{"compound": "2H-zinc sulfide", "system": "+1.6% uniaxial deformation along [0001]", "experiment": "unstrained ZnS (2H, P63mc): band gap 3.91 eV (2 K, gap at Gamma)", "method": "HSE06@PBE", "calculated Eg [eV]": 3.37}
{"compound": "Pd2V", "space_group": "#71", "system": "in the unit cell of TaPd2", "method": "LDA", "calculated Eg [eV]": 0.00}
{"compound": "fluorite calcium fluoride", "system": "at p = 8 GPa", "experiment": "CaF2 (Fm-3m) at ambient pressure: band gap 12.0 eV (298 K)", "method": "LAK", "calculated Eg [eV]": 8.16}
{"compound": "ordered Sn0.5Si0.5O2", "space_group": "#82", "system": "-1.2% uniaxial deformation along [001]", "method": "HSE06@PBE", "calculated Eg [eV]": 5.13}
{"compound": "sphalerite zinc selenide", "experiment": "band gap 2.7 eV (bulk)", "method": "HSE06", "calculated Eg [eV]": 2.53}
{"compound": "Al2ScInN4", "space_group": "P4mm", "method": "WC", "calculated Eg [eV]": 0.56}
{"compound": "Pt2LuYSb2", "space_group": "#115", "method": "PBEsol", "calculated Eg [eV]": 0.15}
{"compound": "In2GaP2As", "space_group": "I-4m2", "method": "HSE06", "calculated Eg [eV]": 1.28}
{"compound": "rock-salt lead telluride", "space_group": "#225", "experiment": "band gap 0.3 eV (298 K)", "method": "PBE0", "calculated Eg [eV]": 1.86}
{"compound": "zinc telluride", "space_group": "#216", "system": "biaxially strained by -0.8% in the (001) plane", "experiment": "unstrained ZnTe (F-43m): band gap 2.26 eV (298 K)", "method": "PBEsol", "calculated Eg [eV]": 1.27}
{"compound": "lithium fluoride", "space_group": "#225", "system": "biaxially strained by +1% in the (111) plane", "experiment": "unstrained LiF (Fm-3m): band gap 13.7 eV (single crystal, optical absorption)", "method": "GW (G₀W₀@LDA)", "calculated Eg [eV]": 13.86}
{"compound": "antiperovskite K3OI", "system": "at p = 4 GPa", "method": "HSE06", "calculated Eg [eV]": 2.74}